{"formula": "interstitial H in amorphous In-Sn-O with an In/Sn atomic ratio of 9/1", "xc": "DD-PBE0", "remark": "a learned potential made the glass; leaves out levels buried in the valence band", "σ(occupied KS H level) over sites, q = -1 [eV]": 0.22}
{"formula": "H interstitial in amorphous In-Ga-Sn-O (In:Ga:Sn = 1:1:1)", "xc": "r2SCAN meta-GGA", "remark": "a learned potential made the glass; probably too shallow; leaves out levels buried in the valence band", "σ(occupied KS H level) over sites, q = -1 [eV]": 0.26}